First-principles data

ordered InTe₀.₅Se₀.₅, atomically thin sheet
functional: r²SCAN
remark: doubtful
ionization potential (IP): 5.97 eV